Calculated properties

formula & symmetry & method & remark & energy relative to the composition-weighted average of YTe$_2$ and YSe$_2$ in their P4/nmm forms [meV per atom] \\
\hline
ordered YTe$_{1.25}$Se$_{0.75}$ & Fmm2 & r2SCAN & doubtful: the cell and its end members may not have kept one structure & 38.72 \\